When AuNi2Ba2 (space group Immm) is calculated with DFT-r2SCAN, the electronic DOS at the Fermi energy is 0.63 per eV per atom. When Li2PaCl6 (space group P42/mnm) is calculated with r2SCAN shifted to the HSE06 gap, the n_o(589 nm) is 1.72 and the index of refraction along c at a wavelength of 589 nm is 1.75.